First-principles data

| Compound | Case | Functional | Remark | QTAIM charge on the reacting Sn atom at the transition state [e] | QTAIM charge on the reacting H atom at the transition state [e] |
|---|---|---|---|---|---|
| amorphous SiO2 with 4.1 × 10¹⁴ OH groups/cm² | reaction O-H* + O-Sn(OH)3* → (O)2Sn(OH)2* + H2O (condensation; following O-H* + SnCl4 → O-SnCl3* + HCl and then O-SnCl3* + H2O → O-SnCl2(OH)* + HCl and then O-SnCl2(OH)* + H2O → O-SnCl(OH)2* + HCl and then O-SnCl(OH)2* + H2O → O-Sn(OH)3* + HCl; the grafted Sn is bonded to one O and one OH of the surface), simulation box cross-sectional area: 1.45 nm2 | r2SCAN+rVV10 | one patch of a glass that a learned potential made; charges from the smooth valence density | 2.48 | 0.66 |